DFT (PBEsol) gives the band of the bend of OH bonded to two Al (the 3rd highest in wavenumber of 3 such; one mode per cell) at the reacting site before the step O-H* + SiMe3(NMe2) → O-SiMe3* + HNMe2 on hydroxyl-covered (0001) face of alpha-Al2O3 with 15.3 bridged OH groups/nm² (cell area 1.4 nm²) (remark: such values missed their lab check in r2SCAN+rVV10; less sure, as it couples to atoms that were held) a vibrational frequency in the harmonic approximation of 736 cm^-1.